First-principles data

We ran HSE06 on r2SCAN geometries on a Zn atom (bonded to 4 O; 2.81 Å from the defect) at an O vacancy holding one H (charge +1; as H on metal; the missing O was bonded to 2 In and 2 Zn; nearest metals Zn at 2.0 Å, In at 2.2 Å, Zn at 2.3 Å, In at 2.4 Å and In at 2.8 Å) in indium zinc oxide (amorphous, 1 In per 5 Zn) (remark: such values missed their lab check; a learned potential made the glass) and found that its ⁶⁷Zn NQCC (C_Q) is -20.1 MHz.

We ran r2SCAN on an interstitial Ni atom (Ni_{i}) in alpha-aluminum oxide (spin magnetic moments of 0 and 1 μB in charge states 0 and -1, respectively) (remark: one charge is never the lowest (negative U)) and found that its mass-weighted lattice relaxation ΔQ between the 0 and -1 charge states is 3.04 amu^½ Å and its largest atom displacement on changing charge state, 0/-1 is 0.46 angstrom.

When the Si-Mg pair (Si_{In}–Mg_{In}) in ZB indium phosphide (charge 0, Cs symmetry, local vibrational mode: the 12th highest of 12 found about its light atoms, in a phonon gap) is calculated with r2SCAN (remark: further local modes may be missing), the fraction of the mode's kinetic energy on a P atom 2.51 Å from the defect's Mg atom (smaller fraction of 2 such atoms) is 0.02 and the angle of the mode eigenvector to a ⟨100⟩ axis at the defect's magnesium atom is 20 °.

We ran harmonic transition-state theory on rev-vdW-DF2 on the reaction Rh(MeCp)(chd)* → Rh(MeCp)* + chd* on Rh(111) precovered with 7.6 CO per nm² (1.57 nm² cell, chd: 1,3-cyclohexadiene) (remark: this method missed its lab check on clean surfaces' barriers; the barrier may be too high, as the path starts above the reactants' lowest state; may be too fast, as any rise to the separated fragments isn't counted) and found that its decadic logarithm of the forward rate coefficient in s⁻¹ at 200 °C is -0.5, its decadic logarithm of the forward rate coefficient in s⁻¹ at 300 °C is 1.8 and its decadic logarithm of the forward rate coefficient in s⁻¹ at 400 °C is 3.3.